[HSE06-D3(BJ)//r²SCAN+rVV10] GaF3(01-12) (6-fold coordinated site), reaction Ga(acac)2* + F* + Sn(acac)2(g) → Ga(acac)3* + SnF(acac)(g) at a top Ga atom (originally bonded to 6 F), in-plane supercell area: 2.01 nm2 (remark: not checked against measurements; a state may be metastable): reaction energy of the ligand's uptake = 0.88 eV
[ωB97M-V//r²SCAN+rVV10] MgF2(110), reaction Mg(OiPr)* + F* + iPrOH(g) → Mg(OiPr)2* + HF(g) at a top Mg atom (originally bonded to 5 F), in-plane supercell area: 1.58 nm2 (remark: not checked against measurements; a state may be metastable): reaction energy of the ligand's uptake = 1.16 eV
[ωB97M-V//r²SCAN+rVV10] (01-12) surface of α-AlF3 at its hexacoordinate site, reaction Al(acac)* + F* + Sn(acac)2(g) → Al(acac)2* + SnF(acac)(g) at a top Al atom (originally bonded to 6 F), in-plane supercell area: 1.92 nm2 (remark: not checked against measurements; a state may be metastable): reaction energy of the ligand's uptake = -0.40 eV
[r²SCAN+rVV10] AlN(0001), with three F for every four top Al atoms, reaction Al(OCH3)2* + F* + Si(CH3)3(OCH3)(g) → Al(OCH3)3* + SiF(CH3)3(g) at a top Al atom (originally bonded to 3 N and 3 F), 1.33 nm² cell (remark: not checked against measurements; a state may be metastable; the polar slab has an unscreened field): reaction energy of the ligand's uptake = -0.45 eV
[r²SCAN+rVV10] m-ZrO2(-111) fluorinated to 18.0 F per nm², reaction Zr* + TMEDA(g) → Zr(TMEDA)* (TMEDA = tetramethylethylenediamine) at a top Zr atom (originally bonded to 6 F; already out on the surface, 6.4 Å from its lattice site), on a reconstructed surface, cell area 1.33 nm² (remark: not checked against measurements; the surface has many rebuilt forms, and lower ones may exist; the surface is metastable, as it has a lower form): reaction energy of the ligand's uptake = -2.77 eV
[rev-vdW-DF2//r²SCAN+rVV10] SnF4(001), reaction Sn(OCH3)* + F* + Si(CH3)3(OCH3)(g) → Sn(OCH3)2* + SiF(CH3)3(g) at a top Sn atom (originally bonded to 6 F), in-plane supercell area: 1.65 nm2 (remark: not checked against measurements): reaction energy of the ligand's uptake = -0.46 eV
[HSE06-D3(BJ)//r²SCAN+rVV10] β-phase ZrF4(-111), reaction Zr(C2H5)3* + F* + C2H6(g) → Zr(C2H5)4* + HF(g) at a top Zr atom (originally bonded to 6 F), in-plane supercell area: 1.80 nm2 (remark: not checked against measurements): reaction energy of the ligand's uptake = 2.66 eV
[ωB97M-V//r²SCAN+rVV10] fivefold site of FeF3(01-12), reaction Fe* + F* + HCl(g) → FeCl* + HF(g) at a top Fe atom (originally bonded to 5 F), in-plane supercell area: 1.33 nm2 (remark: not checked against measurements; a state may be metastable): reaction energy of the ligand's uptake = -0.09 eV
[RPBE//r²SCAN+rVV10] NiF2(110), reaction Ni(py)* + pyridine(g) → Ni(py)2* (py = pyridine) at a top Ni atom (originally bonded to 5 F), in-plane supercell area: 1.20 nm2 (remark: not checked against measurements; a state may be metastable): reaction energy of the ligand's uptake = 0.34 eV
[rev-vdW-DF2//r²SCAN+rVV10] BaF2(111), reaction Ba* + F* + C2H6(g) → Ba(C2H5)* + HF(g) at a top Ba atom (originally bonded to 7 F), in-plane supercell area: 1.48 nm2 (remark: not checked against measurements): reaction energy of the ligand's uptake = 3.22 eV
[RPBE//r²SCAN+rVV10] ZnF2(101), reaction Zn(CH3)* + F* + CH4(g) → Zn(CH3)2* + HF(g) at a top Zn atom (originally bonded to 5 F), in-plane supercell area: 1.32 nm2 (remark: not checked against measurements; a state may be metastable): reaction energy of the ligand's uptake = 2.02 eV
[rev-vdW-DF2//r²SCAN+rVV10] fluorinated (110) face of rutile-phase SnO2 carrying 9.3 fluorine atoms per square nanometer, reaction Sn* + F* + SiI4(g) → SnI* + SiFI3(g) at a top Sn atom (originally bonded to 5 O and 1 F), in-plane supercell area: 1.29 nm2 (remark: not checked against measurements; sensitive to the slab's thickness): reaction energy of the ligand's uptake = -1.01 eV